Crystal	Space group	Functional	ΔEf [eV atom⁻¹]
AsKTe3	P1, No. 1	r²SCAN	-0.40
Fe2IrTcO8	P2	r²SCAN	-1.40
F11K3Si2	Cmme, No. 67	r2SCAN+rVV10	-3.40
Cr3I7Te	P3m1, No. 156	r2SCAN+rVV10	-0.60
AlLiO3V	C2, No. 5	r²SCAN	-2.64
HfMoO7Te	P3, No. 143	r2SCAN+D4	-2.30
As3Be2SbSr2	Imm2, No. 44	PBE	-0.62
Rb2WO4	C2/m	r²SCAN	-2.36
FeMnO4Y	P21/m, No. 11	r²SCAN	-2.55
NaO3Os	R-3, No. 148	r²SCAN	-1.41
TaV6Ir	Pm-3	r²SCAN	-0.21
LuNiC2	Amm2	PBE	-0.30